With HSE06, we obtain for a (110)-oriented La4YCu5 surface (P4/mmm, No. 123) (film thickness 7.5 Å) an average DOS within approximately ±0.2 eV of the Fermi level of 0.700 states/eV per atom.